Compound & Symmetry & Case & Functional & Atomic volume [Å3/atom] \\
\hline
monoclinic Co32Ge8Si24H & Cm & spin-unpolarized & r²SCAN & 11.6 \\